- the gas-phase ligand exchange BCl2CH2CH3 + Zn(C2H5)2 → BCl(CH2CH3)2 + Zn(C2H5)Cl: ωB97X-D3(BJ) r_B–C (new bond in product 1) 1.57 Å, Mayer bond order of the new B-C bond in the first product 1.14, Hirshfeld charge q(B) in the first product 0.19 e, newly formed Zn–Cl bond distance in product 2 2.11 Å, MBO(Zn–Cl) for the new bond in the second product 1.02, q(Zn) (Hirshfeld, second product) 0.50 e